[DFT-PBE] Mg6AlSn (P-6m2), Ag dopant on a Mg site (site 2 of 2), 1 out of 18: density of states within about 0.4 eV of the Fermi level = 0.423 states/eV per atom
[DFT (LDA)] hexagonal close-packed Li, substitutional Mg impurity, 1 out of 48: density of states within about 0.4 eV of the Fermi level = 0.464 states/eV per atom
[LAK] FeIrMn2 (Fm-3m), neutral Ir vacancy, periodic cell with 32 atoms: density of states within about 0.4 eV of the Fermi level = 1.049 states/eV per atom, spin polarisation near the Fermi level = -21.27 %, net spin moment of the cell = 81.29 μB, largest spin moment on one atom = 3.498 μB
[GFN1-xTB (tight binding)] NbMo3S4Se4 (Pm), Sb substituting for Se (site 1 of 4), 12.5% Sb: density of states within about 0.4 eV of the Fermi level = 0.389 states/eV per atom
[DFT-PBE] AlVC2 (P3m1): density of states within about 0.4 eV of the Fermi level = 0.231 states/eV per atom
[PBE+D3(BJ)] GeSiCSn (R3m), Bi dopant on a Sn site, 1 out of 7 (remark: doubtful): density of states within about 0.4 eV of the Fermi level = 0.136 states/eV per atom
[DFT-PBEsol] AuGaAl (I-4m2), +4.5% biaxial strain in the (001) plane: density of states within about 0.4 eV of the Fermi level = 0.314 states/eV per atom
[DFT-PBEsol] Hf4CN3 (Cmmm), Zr dopant on a Hf site (next to 2 C and 4 N), Zr doping level: 6.25%: density of states within about 0.4 eV of the Fermi level = 0.262 states/eV per atom
[DFT-PBEsol] MoCSi (I4mm), Al substituting for C, 1 in 9: density of states within about 0.4 eV of the Fermi level = 0.502 states/eV per atom
[GFN1-xTB (tight binding)] Si-II, neutral N interstitial, periodic cell with 32 atoms: density of states within about 0.4 eV of the Fermi level = 0.524 states/eV per atom
[DFT (r2SCAN)] Cu2TlTe2 (I4/mmm), Ag dopant on a Cu site, 1 out of 10: density of states within about 0.4 eV of the Fermi level = 0.366 states/eV per atom
[PBE+D3(BJ)] ordered SnS1.25Te0.75 (Cm): density of states within about 0.4 eV of the Fermi level = 0.200 states/eV per atom
[DFT-PBEsol] Nb4CN2 (I-4m2): density of states within about 0.4 eV of the Fermi level = 0.450 states/eV per atom
[r2SCAN+D3(BJ)] TaWMoS6 (P3m1), N dopant on a S site (site 4 of 6), 1 out of 24: density of states within about 0.4 eV of the Fermi level = 0.258 states/eV per atom
[DFT-PBEsol] CaZn2AsSb (P3m1), neutral Sb vacancy, 30-atom cell: density of states within about 0.4 eV of the Fermi level = 0.133 states/eV per atom
[PBE+D3(BJ)] Ru2Cl3Br3 (Pm), neutral Br-on-Cl antisite (site 5 of 6), 32-atom cell (remark: doubtful): density of states within about 0.4 eV of the Fermi level = 0.574 states/eV per atom
[DFT-PBE] shandite-type Ni3Sn2S2 (remark: doubtful): density of states within about 0.4 eV of the Fermi level = 0.488 states/eV per atom
[DFT-PBE] ordered In0.5Al0.5P0.5Sb0.5 (P3m1), Ge dopant on a P site, 1 out of 9 (remark: doubtful: the average over energy may be far from the value at the Fermi level itself, and can even change the other way): density of states within about 0.4 eV of the Fermi level = 0.115 states/eV per atom
[DFT-PBEsol] TiTaSi4 (C2), Sc dopant on a Ti site, 1 out of 5: density of states within about 0.4 eV of the Fermi level = 0.378 states/eV per atom
[DFT-PBE] delta′-NbN (P63/mmc), neutral N interstitial, 36-atom cell: density of states within about 0.4 eV of the Fermi level = 0.204 states/eV per atom
[DFT-PBEsol] ZrP2 (Pnma), neutral Zr vacancy, 24-atom cell: density of states within about 0.4 eV of the Fermi level = 0.270 states/eV per atom
[DFT-PBE] Hf2TiWSi8 (C222): density of states within about 0.4 eV of the Fermi level = 0.305 states/eV per atom
[DFT-PBE] ZrTaN2 (P-6m2), Ti substituting for Zr, 1 in 9: density of states within about 0.4 eV of the Fermi level = 0.365 states/eV per atom
[DFT-PBEsol] AuZn (P63/mmc), neutral Au-on-Zn antisite, 32-atom cell (remark: doubtful: the k-mesh, or the interpolation on it, may be too coarse): density of states within about 0.4 eV of the Fermi level = 0.273 states/eV per atom